- PdW4Ta5 in #123: EAM (force field) bulk modulus B 225 GPa
- TaZr2TiSe8 in #10: r2SCAN+D3(BJ) bulk modulus B 37 GPa